Simulation summary

MgPt2Ni [I4/mmm]; SevenNet-l3i5 (machine-learned potential); Voigt–Reuss–Hill shear modulus: 57.10 GPa; E_VRH: 154.3 GPa; C11: 226.8 GPa; C12: 132.0 GPa; C13: 157.5 GPa; C33: 211.6 GPa
trigonal Co2FeMnNi8 [P-31m]; HSE06; atomic volume: 11.7 Å³ per atom